DFT results

formula & space group & system & method & remark & ΔE$_f$ [eV] \\
\hline
MgFeCr$_3$AlO$_8$ & #160 & neutral Cr vacancy defect, 28 atoms per supercell, pure elements as reference & DFT-PBEsol & not the ground state & 3.07 \\
Ga$_2$TeSe & - & neutral Ga on the Te site in a sheet, 32 atoms per supercell, pure elements as reference & PET-OMat-S (machine-learned potential) & - & 2.10 \\
InAl$_2$As$_3$ & #156 & neutral Al vacancy defect (site 4 of 4), 36 atoms per supercell, pure elements as reference & DFT-HSE06 & doubtful: it includes the strain energy of another functional's geometry & 3.71 \\
Ga$_2$Al$_2$N$_3$As & #8 & neutral As on the Ga site (site 3 of 4), 32 atoms per supercell, pure elements as reference & SevenNet-0 (machine-learned potential) & - & 0.76 \\
SnGeIn$_4$Se$_8$ & #160 & neutral Ge on the Se site (next to 3 In and 1 Sn), 28 atoms per supercell, pure elements as reference & DFT-r2SCAN & doubtful: it includes the strain energy of another functional's geometry & 1.10 \\
K2TeBr4I2 & C2/m & neutral I vacancy, 36-atom cell, from the pure elements & DFT-PBEsol & - & 1.33 \\
PtAu3 & Pmm2 & neutral Au vacancy (site 3 of 3), 32-atom cell, Pt-rich & vdW-DF-C09 & doubtful: it includes the strain energy of another functional's geometry & 1.47 \\
In$_5$As$_3$Sb$_2$ & #12 & neutral H in an interstitial position, 30 atoms per supercell, pure elements as reference & DFT-HSE06 & doubtful: it includes the strain energy of another functional's geometry & 0.30 \\
TaIr & #123 & neutral H in an interstitial position, Ta-rich environment, 32 atoms per supercell & r2SCAN+SOC & - & 0.18 \\
TiSn2PtSe8 & P2/m & neutral Se vacancy (next to 2 Sn and 1 Ti), 24-atom cell, from the pure elements & rev-vdW-DF2 & doubtful: it includes the strain energy of another functional's geometry & 0.90 \\
Mg$_2$STe & #122 & neutral Mg vacancy defect, 32 atoms per supercell, pure elements as reference & DFT-PBEsol & - & 3.93 \\
Li$_5$CrCl$_8$ & #65 & neutral Cr on the Li site (site 2 of 2), 28 atoms per supercell, pure elements as reference & DFT-r2SCAN & - & 2.50 \\
Cs$_2$Sr$_2$AsBi & #99 & neutral As vacancy defect, 24 atoms per supercell, pure elements as reference & r2SCAN+D3(BJ) & - & 4.11 \\
Pt$_3$In$_8$Ga & #221 & neutral Ga on the Pt site, 24 atoms per supercell, pure elements as reference & DFT-PBEsol & - & 1.59 \\
AuCu$_4$Sn & #216 & neutral Sn vacancy defect, 24 atoms per supercell, pure elements as reference & vdW-DF2 & doubtful & -0.24 \\
Mo$_7$Ag & #123 & neutral Mo vacancy defect (site 3 of 3), Mo-rich environment, 32 atoms per supercell & DFT-r2SCAN & - & 2.95 \\